First-principles data

## Rh₁₀GeAs₄ in R3̄m
r2SCAN results
L* value: 76
a*: -7
CIELAB b* (+ yellow, − blue): 8
chroma (C*_ab): 11